DFT results

gaseous Zn(NMe2)2⁻, doublet, anion of: bis(dimethylamido)zinc by ωB97X-D3(BJ) (remark: the ion is at best metastable) -> Hirshfeld charge on the Zn atom 0.07 e, Hirshfeld charge on each dimethylamido ligand -0.54 e, Hirshfeld spin population on the Zn atom 0.75, Hirshfeld spin population on each dimethylamido ligand 0.12
gaseous Zn(OH)(acac)⁺, doublet, cation of: (acetylacetonato)(hydroxo)zinc by ωB97X-D3(BJ) -> Hirshfeld charge on the Zn atom 0.66 e, Hirshfeld charge on the hydroxo ligand -0.26 e, Hirshfeld charge on the acetylacetonato ligand 0.60 e, Hirshfeld spin population on the Zn atom 0.01, Hirshfeld spin population on the hydroxo ligand 0.00, Hirshfeld spin population on the acetylacetonato ligand 0.98
gaseous ZnF(OH)⁻, doublet, anion of: fluoro(hydroxo)zinc by ωB97X-D3(BJ) -> Hirshfeld charge on the Zn atom -0.01 e, Hirshfeld charge on the F atom -0.52 e, Hirshfeld charge on the hydroxo ligand -0.47 e, Hirshfeld spin population on the Zn atom 0.86, Hirshfeld spin population on the F atom 0.06, Hirshfeld spin population on the hydroxo ligand 0.08
gaseous Zn(SiH3)2⁺, doublet, cation of: bis(silyl)zinc by ωB97X-D3(BJ) -> Hirshfeld charge on the Zn atom 0.45 e, Hirshfeld charge on each silyl ligand 0.27 e, Hirshfeld spin population on the Zn atom 0.19, Hirshfeld spin population on each silyl ligand 0.41